Calculated properties

- α-aluminium oxide (space group R$\bar{3}$c, No. 167), Tc substitutional on Al (Tc$_\text{Al}$), charge +2, spin 1, about C1 symmetry, nucleus: O with 3 Al at 1.88 to 2.04 Å and 1 Tc at 1.93 Å, 1.93 Å from the atom with the most spin: r2SCAN on HSE06 geometries nuclear quadrupole coupling constant of ¹⁷O -2.82 MHz, integrated spin magnetization in the atom's Voronoi volume 0.131 electrons
- alpha-quartz silicon dioxide (space group P3$_{2}$21, No. 154), Ir substitutional on Si (Ir$_\text{Si}$), charge -2, spin 1/2, about C1 symmetry, nucleus: O with 1 Si at 1.58 Å and 1 Ir at 2.03 Å, 2.03 Å from the atom with the most spin: DFT-HSE06 (remark: the sign means little, as η is near 1) nuclear quadrupole coupling constant of ¹⁷O 3.74 MHz, asymmetry parameter η 1
- tetragonal SrTiO3 (space group I4/mcm), Re on Ti's site, charge +2, spin 1/2, about C1 symmetry, nucleus: O with 1 Re at 1.91 Å, 1 Ti at 2.09 Å and 2 Sr at 2.73 Å, 1.91 Å from the atom with the most spin, mean of 2 alike: r2SCAN on HSE06 geometries (remark: some of the distortion may be the host's own) nuclear quadrupole coupling constant of ¹⁷O -2.60 MHz, integrated spin magnetization in the atom's Voronoi volume 0.080 electrons
- m-zirconium oxide, Ga–N complex (Ga$_\text{Zr}$–N$_\text{O}$), charge -1, spin 1/2, on the O site with 3 Zr at a mean 2.09 Å, about C1 symmetry, nucleus: O with 3 Zr at 2.04 to 2.17 Å, 2.96 Å from the atom with the most spin: r2SCAN on HSE06 geometries (remark: this charge is never the stable one) nuclear quadrupole coupling constant of ¹⁷O -0.59 MHz, integrated spin magnetization in the atom's Voronoi volume 0.025 electrons
- monoclinic HfO2 (space group P21/c), C on O's site next to La on Hf's site, charge +2, spin 1/2, on the O site with 3 Hf at a mean 2.08 Å, about C1 symmetry, nucleus: O with 4 Hf at 2.10 to 2.23 Å, 2.65 Å from the atom with the most spin: r2SCAN on HSE06 geometries nuclear quadrupole coupling constant of ¹⁷O -1.02 MHz, integrated spin magnetization in the atom's Voronoi volume 0.022 electrons
- rutile germanium oxide (space group P4$_{2}$/mnm, No. 136), Si–vacancy complex (Si$_\text{Ge}$–V$_\text{Ge}$), charge -2, spin 1, about C1 symmetry, nucleus: O with 3 Ge at 1.86 to 1.93 Å, 2.56 Å from the atom with the most spin: r2SCAN on HSE06 geometries nuclear quadrupole coupling constant of ¹⁷O 7.27 MHz, integrated spin magnetization in the atom's Voronoi volume 0.029 electrons
- rutile titania (space group P4$_{2}$/mnm, No. 136), Al–H complex (Al$_\text{Ti}$–H$_\text{i}$), charge +1, spin 1/2, about C1 symmetry, nucleus: O with 3 Ti at 1.90 to 2.12 Å, 2.73 Å from the atom with the most spin: r2SCAN on HSE06 geometries (remark: the sign means little, as η is near 1) nuclear quadrupole coupling constant of ¹⁷O -1.36 MHz
- hafnium zirconate (space group Pc, No. 7), Al–Al complex (Al$_\text{Hf}$–Al$_\text{Zr}$), polar orthorhombic phase, Hf and Zr in alternate (001) planes, charge -1, spin 1/2, about C1 symmetry, nucleus: O with 2 Zr at 2.00 to 2.10 Å and 1 Hf at 2.03 Å, 2.83 Å from the atom with the most spin: PBEsol on HSE06 geometries (remark: this charge is never the stable one; the sign means little, as η is near 1) nuclear quadrupole coupling constant of ¹⁷O -1.05 MHz
- β-gallia (space group C2/m, No. 12), Fe–H complex (Fe$_\text{Ga}$–H$_\text{i}$), charge 0, spin 2, on the Ga site with 6 O at a mean 2.00 Å, about C1 symmetry, nucleus: O with 3 Ga at 1.84 to 2.03 Å and 1 Fe at 2.17 Å, 2.17 Å from the atom with the most spin: DFT-HSE06 (remark: the sign means little, as η is near 1) nuclear quadrupole coupling constant of ¹⁷O 3.24 MHz, asymmetry parameter η 0.94
- bixbyite indium sesquioxide, N–Zn complex (N$_\text{O}$–Zn$_\text{In}$), charge -1, spin 1/2, on the In site with 6 O at a mean 2.19 Å, about C1 symmetry, nucleus: O with 3 In at 2.13 to 2.22 Å and 1 Zn at 2.20 Å, 2.92 Å from the atom with the most spin: r2SCAN on HSE06 geometries nuclear quadrupole coupling constant of ¹⁷O 1.60 MHz, integrated spin magnetization in the atom's Voronoi volume 0.024 electrons
- zircon (ZrSiO$_{4}$), Al–P complex (Al$_\text{Si}$–P$_\text{Si}$), charge +1, spin 1/2, about Cs symmetry, nucleus: O with 1 Si at 1.63 Å and 2 Zr at 2.12 to 2.31 Å, 2.79 Å from the atom with the most spin, mean of 2 alike: r2SCAN on HSE06 geometries nuclear quadrupole coupling constant of ¹⁷O 2.54 MHz, integrated spin magnetization in the atom's Voronoi volume 0.042 electrons
- bixbyite yttrium(III) oxide, Ge–Si complex (Ge$_\text{Y}$–Si$_\text{Y}$), charge +1, spin 1/2, on the Y site with 6 O at a mean 2.28 Å and the Y site with 6 O at a mean 2.28 Å, about C1 symmetry, nucleus: O with 3 Y at 2.17 to 2.24 Å, 2.59 Å from the atom with the most spin, the lower in isotropic coupling's size of 2 such: r2SCAN on HSE06 geometries (remark: this charge is never the stable one) nuclear quadrupole coupling constant of ¹⁷O -2.00 MHz, integrated spin magnetization in the atom's Voronoi volume 0.075 electrons